Simulation summary

Calculations on NaTl3Br4 (space group Cmmm, #65) with r²SCAN yield a lattice parameter a of 9.318 Å, a b-axis lattice constant of 13.05 Å and a cell parameter along the c axis of 4.576 Å.